Calculated properties

compound, system, theory, remark, result
fluorine abstraction from adsorbed Al(N(CH3)2)2F by the aluminum/cobalt-terminated (110) face of CoAl to leave Al(N(CH3)2)2 and F on the surface, -, optB88-vdW//rev-vdW-DF2, the same calculation in rev-vdW-DF2 missed its lab check, "reaction barrier measured from the adsorbed reactant 1.02 eV; apparent activation barrier, referenced to the gas-phase reactant -1.69 eV"
reaction Co(tmeda)* → Co* + tmeda* on Co/Si-terminated CoSi(100), tmeda: tetramethylethylenediamine, optB88-vdW//rev-vdW-DF2, the same calculation in rev-vdW-DF2 missed its lab check; DFT didn't follow the whole path, reaction barrier measured from the adsorbed reactant 1.28 eV
elementary step MoOI3* → MoOI2* + I* on O-covered Mo(110) with 8.0 preadsorbed O atoms per nm², slab cell with a surface area of 1.12 nm², r2SCAN+rVV10//rev-vdW-DF2, "the same calculation in rev-vdW-DF2 missed its lab check on clean surfaces' barriers; the layer rearranges into a higher form than its reference, and a lower one may exist; the barrier may be too high, as the path starts above the reactants' lowest state; the saddle has no imaginary mode on a rigid slab", reaction barrier measured from the adsorbed reactant 0.60 eV; reverse activation barrier from the separately adsorbed products 0.85 eV
*CH2CO → *CH2C + *O over Cu(111), -, RPBE//rev-vdW-DF2, "the reactant is unbound in this method, so this means little", reaction barrier measured from the adsorbed reactant 1.70 eV